Relaxed structures from a DFT study of S substituting for Al at the Σ5 (310)[001] symmetric tilt grain boundary in θ-CuAl2

They can include metastable forms and reference structures, such as a clean host or a free molecule. Learned potentials proposed many of the starting structures, and made any amorphous part.

A bicrystal and its third vector (Al111Cu56S), relaxed in r2SCAN:
168
Lattice="9.5995 0 0 -2.3999 9.4891 -0.0001 0 -0.0002 26.6949" pbc="T T T"
Cu 1.183 1.061 0.001
Cu 3.59 1.055 0.001
Cu 5.984 1.054 0.001
Cu 8.391 1.061 0.001
Al -0.007 3.391 0.001
Al 4.783 3.39 0.001
Al 7.187 5.185 0.001
Al 2.387 5.261 0.001
Al -0.031 6.384 0.001
Al 4.806 6.384 0.001
Al 2.381 8.3 0.001
Al 7.187 8.309 0.001
Al -0.014 8.808 1.519
Al 4.787 8.806 1.515
Al 7.186 2.549 1.648
Al 2.391 2.552 1.643
Cu -1.183 4.744 1.991
Cu 1.164 4.741 1.986
Cu 3.612 4.744 1.986
Cu 5.96 4.742 1.993
Al 4.785 0.732 2.248
Al -0.012 0.731 2.251
Al 2.384 6.949 2.273
Al 7.189 6.945 2.264
Al -0.016 3.116 3.519
Al 4.788 3.114 3.521
Al -0.013 6.301 3.617
Al 4.79 6.301 3.619
Cu -1.209 8.557 3.792
Cu 1.181 8.561 3.794
Cu 3.591 8.561 3.787
Cu 5.983 8.559 3.788
Al 2.386 1.303 4.074
Al 7.188 1.303 4.083
Al 2.387 4.499 4.218
Al 7.189 4.504 4.217
Al 2.384 6.938 5.373
Al 7.186 6.932 5.391
Al -0.014 0.594 5.466
Al 4.787 0.598 5.467
Cu 1.187 2.829 5.731
Cu 3.585 2.83 5.731
Cu 5.991 2.839 5.739
Cu 8.383 2.836 5.738
Al -0.018 5.074 6.006
Al 4.791 5.074 6.011
Al 4.791 8.288 6.047
Al -0.017 8.296 6.061
Al 2.386 1.202 7.302
Al 7.185 1.19 7.275
Al 2.388 4.409 7.341
Al 7.183 4.402 7.387
Cu -1.214 6.648 7.63
Cu 1.183 6.653 7.6
Cu 3.587 6.664 7.597
Cu 5.987 6.657 7.633
Al 2.376 8.891 7.88
Al 7.197 8.89 7.869
Al -0.009 2.548 7.963
Al 4.784 2.562 7.964
Al -0.035 4.992 9.142
Al 4.802 4.998 9.14
Al -0.015 8.172 9.266
Al 4.783 8.182 9.262
Cu 5.998 0.924 9.516
Cu 8.378 0.91 9.52
Cu 1.19 0.917 9.568
Cu 3.58 0.933 9.565
Al 2.384 3.199 9.731
Al 7.186 3.197 9.773
Al 2.387 6.4 9.803
Al 7.189 6.308 9.882
Al -0.057 2.534 10.997
Al 4.831 2.537 10.999
Al 7.178 8.74 11.093
Al 2.399 8.772 11.098
Cu 1.196 4.799 11.291
Cu 3.574 4.802 11.29
Cu 5.991 4.698 11.503
Cu 8.378 4.692 11.5
Al -0.037 6.917 11.704
Al 4.804 6.916 11.69
Al 2.385 0.566 11.783
Al 7.188 0.645 11.791
Al -0.154 1.119 13.349
Al 4.932 1.115 13.349
S 2.386 2.345 13.348
Al 7.178 3.146 13.348
Al 0.378 3.86 13.349
Al 4.385 3.862 13.349
Al 2.379 6.021 13.349
Al 7.194 6.109 13.349
Cu -1.222 8.427 13.349
Cu 1.196 8.398 13.349
Cu 3.585 8.353 13.349
Cu 5.975 8.383 13.349
Al 2.385 0.566 14.915
Al 7.188 0.645 14.907
Al -0.037 6.916 14.993
Al 4.804 6.916 15.007
Cu 5.991 4.697 15.194
Cu 8.378 4.692 15.197
Cu 1.196 4.799 15.406
Cu 3.574 4.802 15.407
Al 7.178 8.74 15.604
Al 2.398 8.772 15.6
Al -0.057 2.533 15.7
Al 4.83 2.537 15.698
Al 7.189 6.308 16.815
Al 7.186 3.197 16.924
Al 2.387 6.399 16.895
Al 2.384 3.198 16.966
Cu 1.19 0.917 17.13
Cu 3.58 0.932 17.132
Cu 5.998 0.924 17.181
Cu 8.378 0.91 17.177
Al -0.015 8.171 17.431
Al 4.783 8.182 17.435
Al -0.035 4.991 17.555
Al 4.802 4.998 17.557
Al -0.009 2.547 18.734
Al 4.784 2.562 18.733
Al 2.376 8.891 18.817
Al 7.197 8.889 18.828
Cu -1.214 6.647 19.067
Cu 1.183 6.653 19.097
Cu 3.587 6.664 19.1
Cu 5.987 6.657 19.064
Al 7.183 4.402 19.31
Al 2.386 1.202 19.395
Al 7.185 1.19 19.423
Al 2.388 4.408 19.356
Al -0.017 8.296 20.636
Al 4.791 8.288 20.65
Al -0.018 5.073 20.692
Al 4.791 5.074 20.686
Cu 1.187 2.829 20.966
Cu 3.585 2.829 20.967
Cu 5.99 2.839 20.958
Cu 8.383 2.836 20.959
Al -0.014 0.593 21.232
Al 4.787 0.597 21.23
Al 2.384 6.938 21.324
Al 7.186 6.931 21.306
Al 2.386 4.498 22.479
Al 7.189 4.504 22.48
Al 2.386 1.303 22.623
Al 7.188 1.303 22.614
Cu -1.209 8.556 22.905
Cu 1.181 8.561 22.903
Cu 3.591 8.561 22.91
Cu 5.983 8.559 22.909
Al -0.013 6.3 23.08
Al 4.79 6.301 23.078
Al -0.016 3.115 23.178
Al 4.788 3.114 23.177
Al -0.012 0.731 24.446
Al 4.785 0.732 24.449
Al 2.384 6.949 24.424
Al 7.189 6.944 24.433
Cu -1.183 4.743 24.706
Cu 1.164 4.741 24.711
Cu 3.612 4.744 24.712
Cu 5.96 4.742 24.704
Al 7.186 2.548 25.049
Al 2.391 2.552 25.054
Al -0.014 8.807 25.178
Al 4.787 8.805 25.182

A bicrystal and its third vector (Al55Cu28S), relaxed in r2SCAN:
84
Lattice="4.7997 0 0 2.3999 9.4891 0.0002 0 0.0005 26.7221" pbc="T T T"
Cu 1.194 1.046 0.003
Cu 3.601 1.046 0.003
Al 4.798 3.38 0.003
Al 2.398 5.213 0.003
Al 4.797 6.369 0.003
Al 2.397 8.291 0.003
Al 4.797 8.792 1.515
Al 2.397 2.541 1.644
Cu 3.623 4.733 1.991
Cu 5.972 4.733 1.991
Al 4.798 0.726 2.251
Al 2.398 6.94 2.269
Al 4.798 3.11 3.524
Al 4.798 6.301 3.61
Cu 3.602 8.556 3.79
Cu 5.993 8.556 3.79
Al 2.398 1.298 4.076
Al 2.398 4.502 4.217
Al 2.398 6.93 5.376
Al 4.798 0.592 5.47
Cu 1.201 2.83 5.737
Cu 3.594 2.83 5.737
Al 4.798 5.071 6.003
Al 4.797 8.296 6.053
Al 2.398 1.195 7.294
Al 2.398 4.406 7.363
Cu 3.599 6.658 7.603
Cu 5.996 6.658 7.604
Al 2.398 8.895 7.875
Al 4.798 2.548 7.963
Al 4.797 5.004 9.122
Al 4.798 8.18 9.245
Cu 1.206 0.923 9.55
Cu 3.589 0.923 9.55
Al 2.398 3.194 9.747
Al 2.397 6.386 9.822
Al 4.798 2.582 10.965
Al 2.398 8.787 11.125
Cu 1.21 4.776 11.348
Cu 3.586 4.777 11.345
Al 4.798 6.921 11.683
Al 2.398 0.495 11.761
Al 4.798 1.147 13.364
S 2.4 2.192 13.365
Al 4.791 3.995 13.364
Al 2.398 5.954 13.363
Cu 3.588 8.339 13.363
Cu 6.008 8.339 13.363
Al 2.398 0.494 14.967
Al 4.798 6.923 15.045
Cu 1.21 4.777 15.38
Cu 3.586 4.778 15.382
Al 2.398 8.789 15.602
Al 4.798 2.583 15.763
Al 2.397 6.388 16.905
Al 2.398 3.197 16.981
Cu 1.206 0.925 17.177
Cu 3.59 0.925 17.177
Al 4.798 8.182 17.482
Al 4.797 5.006 17.605
Al 4.798 2.551 18.764
Al 2.398 8.897 18.853
Cu 3.599 6.66 19.124
Cu 5.996 6.66 19.124
Al 2.398 1.197 19.433
Al 2.398 4.408 19.365
Al 4.798 5.073 20.724
Al 4.798 8.298 20.674
Cu 1.201 2.832 20.99
Cu 3.594 2.832 20.99
Al 4.798 0.594 21.258
Al 2.398 6.932 21.351
Al 2.398 4.503 22.51
Al 2.398 1.3 22.651
Cu 3.602 8.557 22.937
Cu 5.993 8.557 22.937
Al 4.798 6.302 23.117
Al 4.798 3.112 23.204
Al 4.798 0.727 24.477
Al 2.398 6.942 24.459
Cu 3.623 4.735 24.736
Cu 5.972 4.735 24.736
Al 2.397 2.542 25.083
Al 4.797 8.793 25.213
